DFT results

Task: estimate the DFT (PBEsol) result for MgAg<sub>2</sub>GeO<sub>4</sub> (space group I-4, #82) (remark: doubtful: the cell is unstable against strain in DFT).
Answer: second-order elastic constant C<sub>11</sub> 94.01 GPa, second-order elastic constant C<sub>12</sub> 138.7 GPa, second-order elastic constant C<sub>13</sub> 92.81 GPa, second-order elastic constant C<sub>33</sub> 111.7 GPa and second-order elastic constant C<sub>44</sub> -22.20 GPa

Task: estimate the EAM (force field) result for TiNiCuAl (space group F-43m, #216).
Answer: second-order elastic constant C<sub>11</sub> 91.73 GPa, second-order elastic constant C<sub>12</sub> 95.44 GPa and second-order elastic constant C<sub>44</sub> 64.04 GPa

Q: What does DFT (PBEsol) give for YGa<sub>4</sub>ScN<sub>6</sub> (space group P3m1, #156) (remark: doubtful: the cell is unstable against strain in DFT)?
A: The second-order elastic constant C<sub>11</sub> is 260.3 GPa, the second-order elastic constant C<sub>12</sub> is 103.3 GPa, the second-order elastic constant C<sub>13</sub> is 97.29 GPa, the second-order elastic constant C<sub>33</sub> is 301.6 GPa and the second-order elastic constant C<sub>44</sub> is -36.13 GPa.

Q: What does MACE-MPA-0 (machine-learned potential) give for ScNbO<sub>4</sub> (scandium orthoniobate) (space group I4<sub>1</sub>/a, #88) (remark: doubtful: the cell is unstable against strain in DFT)?
A: The second-order elastic constant C<sub>11</sub> is 301.9 GPa, the second-order elastic constant C<sub>12</sub> is 134.8 GPa, the second-order elastic constant C<sub>13</sub> is 63.01 GPa, the second-order elastic constant C<sub>33</sub> is 184.3 GPa and the second-order elastic constant C<sub>44</sub> is -4.45 GPa.

Task: estimate the DFT (PBEsol) result for CuSi (space group Pm-3m) (remark: doubtful: the cell is unstable against strain in DFT).
Answer: second-order elastic constant C<sub>11</sub> 78.96 GPa, second-order elastic constant C<sub>12</sub> 144.7 GPa and second-order elastic constant C<sub>44</sub> 2.50 GPa

Q: What does HSE06 hybrid DFT give for Au<sub>3</sub>Zn (space group I4/mmm, #139) (remark: doubtful: the cell is unstable against strain in DFT)?
A: The second-order elastic constant C<sub>11</sub> is 134.8 GPa, the second-order elastic constant C<sub>12</sub> is 143.2 GPa, the second-order elastic constant C<sub>13</sub> is 129.2 GPa, the second-order elastic constant C<sub>33</sub> is 153.5 GPa and the second-order elastic constant C<sub>44</sub> is 31.49 GPa.

Q: What does DFT (PBEsol) give for RbLiCl2 (space group P4/nmm) (remark: doubtful: the cell is unstable against strain in DFT)?
A: The second-order elastic constant C<sub>11</sub> is 26.77 GPa, the second-order elastic constant C<sub>12</sub> is 34.59 GPa, the second-order elastic constant C<sub>13</sub> is 5.89 GPa, the second-order elastic constant C<sub>33</sub> is 39.86 GPa and the second-order elastic constant C<sub>44</sub> is 6.23 GPa.

Task: estimate the N12 result for Na<sub>2</sub>Ag<sub>2</sub>SeTe (space group P-6m2, #187).
Answer: second-order elastic constant C<sub>11</sub> 66.49 GPa, second-order elastic constant C<sub>12</sub> 72.70 GPa, second-order elastic constant C<sub>13</sub> 15.44 GPa, second-order elastic constant C<sub>33</sub> 22.04 GPa and second-order elastic constant C<sub>44</sub> 9.25 GPa

Q: What does PET-OMAD-S (machine-learned potential) give for InRhPdZn (space group F-43m, #216)?
A: The second-order elastic constant C<sub>11</sub> is 139.5 GPa, the second-order elastic constant C<sub>12</sub> is 163.9 GPa and the second-order elastic constant C<sub>44</sub> is 75.22 GPa.

Q: What does r2SCAN meta-GGA give for KCaBN<sub>2</sub> (space group I-4m2, #119) (remark: doubtful: the cell is unstable against strain in DFT)?
A: The second-order elastic constant C<sub>11</sub> is 87.06 GPa, the second-order elastic constant C<sub>12</sub> is 70.85 GPa, the second-order elastic constant C<sub>13</sub> is 18.57 GPa, the second-order elastic constant C<sub>33</sub> is 53.61 GPa and the second-order elastic constant C<sub>44</sub> is -3.85 GPa.

Q: What does DFT (PBEsol) give for Na<sub>2</sub>MnO<sub>2</sub> (space group P-3m1, #164) (remark: doubtful: the cell is unstable against strain in DFT)?
A: The second-order elastic constant C<sub>11</sub> is -233.7 GPa, the second-order elastic constant C<sub>12</sub> is 398.4 GPa, the second-order elastic constant C<sub>13</sub> is 8.91 GPa, the second-order elastic constant C<sub>33</sub> is 70.65 GPa and the second-order elastic constant C<sub>44</sub> is 3.11 GPa.

Task: estimate the EAM (force field) result for Cu<sub>3</sub>Ti (space group Fm-3m, #225).
Answer: second-order elastic constant C<sub>11</sub> 102.3 GPa, second-order elastic constant C<sub>12</sub> 107.0 GPa and second-order elastic constant C<sub>44</sub> 77.89 GPa

Q: What does MACE-MPA-0 (machine-learned potential) give for Zn<sub>3</sub>Si (space group P6<sub>3</sub>/mmc, #194) (remark: doubtful: the cell is unstable against strain in DFT)?
A: The second-order elastic constant C<sub>11</sub> is 87.78 GPa, the second-order elastic constant C<sub>12</sub> is 89.89 GPa, the second-order elastic constant C<sub>13</sub> is 49.72 GPa, the second-order elastic constant C<sub>33</sub> is 80.21 GPa and the second-order elastic constant C<sub>44</sub> is -1.88 GPa.

Q: What does MACE-MPA-0+D3(BJ) (machine-learned potential) give for NaBe<sub>4</sub>As<sub>3</sub> (space group P4/mmm, #123) (remark: doubtful: the cell is unstable against strain in DFT)?
A: The second-order elastic constant C<sub>11</sub> is 143.5 GPa, the second-order elastic constant C<sub>12</sub> is 12.17 GPa, the second-order elastic constant C<sub>13</sub> is 36.06 GPa, the second-order elastic constant C<sub>33</sub> is 101.8 GPa and the second-order elastic constant C<sub>44</sub> is -0.34 GPa.

Task: estimate the HSE06 hybrid DFT result for CaLi<sub>2</sub>InS<sub>4</sub> (space group I-42m, #121) (remark: doubtful: the cell is unstable against strain in DFT).
Answer: second-order elastic constant C<sub>11</sub> 78.03 GPa, second-order elastic constant C<sub>12</sub> 51.04 GPa, second-order elastic constant C<sub>13</sub> 28.07 GPa, second-order elastic constant C<sub>33</sub> 29.88 GPa and second-order elastic constant C<sub>44</sub> -3.16 GPa

Task: estimate the PET-MAD-S 1.6 (machine-learned potential) result for NaK<sub>2</sub>P (space group Fm-3m, #225).
Answer: second-order elastic constant C<sub>11</sub> 14.21 GPa, second-order elastic constant C<sub>12</sub> 23.15 GPa and second-order elastic constant C<sub>44</sub> 20.79 GPa

Task: estimate the HSE06 hybrid DFT result for MnRuAuAl (space group F-43m, #216) (remark: doubtful: the cell is unstable against strain in DFT).
Answer: second-order elastic constant C<sub>11</sub> 156.8 GPa, second-order elastic constant C<sub>12</sub> 170.3 GPa and second-order elastic constant C<sub>44</sub> 97.23 GPa

Q: What does DFT (PBEsol) give for Pb3Ta2O8 (space group R-3m) (remark: doubtful: the cell is unstable against strain in DFT)?
A: The second-order elastic constant C<sub>11</sub> is 86.13 GPa, the second-order elastic constant C<sub>12</sub> is 62.52 GPa, the second-order elastic constant C<sub>13</sub> is 78.87 GPa, the second-order elastic constant C<sub>33</sub> is 211.5 GPa and the second-order elastic constant C<sub>44</sub> is -14.16 GPa.

Q: What does PET-OMat-S (machine-learned potential) give for Ti<sub>2</sub>TaLi (space group P4/mmm, #123) (remark: doubtful: the cell is unstable against strain in DFT)?
A: The second-order elastic constant C<sub>11</sub> is 72.36 GPa, the second-order elastic constant C<sub>12</sub> is 76.37 GPa, the second-order elastic constant C<sub>13</sub> is 49.15 GPa, the second-order elastic constant C<sub>33</sub> is 56.45 GPa and the second-order elastic constant C<sub>44</sub> is 35.63 GPa.

Task: estimate the SevenNet-l3i5 (machine-learned potential) result for NbSi2C3 (space group I-4m2).
Answer: second-order elastic constant C<sub>11</sub> 314.9 GPa, second-order elastic constant C<sub>12</sub> 55.87 GPa, second-order elastic constant C<sub>13</sub> 117.1 GPa, second-order elastic constant C<sub>33</sub> 218.9 GPa and second-order elastic constant C<sub>44</sub> -5.86 GPa

Q: What does PET-OMat-S (machine-learned potential) give for CrZrWN<sub>3</sub> (space group P3m1, #156)?
A: The second-order elastic constant C<sub>11</sub> is 477.2 GPa, the second-order elastic constant C<sub>12</sub> is 132.0 GPa, the second-order elastic constant C<sub>13</sub> is 114.6 GPa, the second-order elastic constant C<sub>33</sub> is 537.0 GPa and the second-order elastic constant C<sub>44</sub> is -175.4 GPa.

Q: What does PET-OMat-S (machine-learned potential) give for TaRhPtCu (space group F-43m) (remark: doubtful: the cell is unstable against strain in DFT)?
A: The second-order elastic constant C<sub>11</sub> is 115.2 GPa, the second-order elastic constant C<sub>12</sub> is 269.9 GPa and the second-order elastic constant C<sub>44</sub> is 95.10 GPa.

Q: What does PET-MAD-S 1.6 (machine-learned potential) give for Mg2Cu3Sb (space group P-3m1)?
A: The second-order elastic constant C<sub>11</sub> is 128.6 GPa, the second-order elastic constant C<sub>12</sub> is 68.14 GPa, the second-order elastic constant C<sub>13</sub> is 50.13 GPa, the second-order elastic constant C<sub>33</sub> is 115.5 GPa and the second-order elastic constant C<sub>44</sub> is 13.05 GPa.

Q: What does DFT (PBEsol) give for TaCu<sub>2</sub>Ga<sub>3</sub> (space group P4/mmm, #123) (remark: doubtful: the cell is unstable against strain in DFT)?
A: The second-order elastic constant C<sub>11</sub> is 210.3 GPa, the second-order elastic constant C<sub>12</sub> is 89.08 GPa, the second-order elastic constant C<sub>13</sub> is 108.5 GPa, the second-order elastic constant C<sub>33</sub> is 149.7 GPa and the second-order elastic constant C<sub>44</sub> is -48.35 GPa.